{"compound": "CH3N adsorbed on Si-terminated Mo3Si(110)", "method": "r2SCAN+rVV10//rev-vdW-DF2", "remark": "the same calculation in rev-vdW-DF2 missed its lab check", "formation energy w.r.t. CH4(g) + NH3(g) + H2(g) [eV]": 0.59}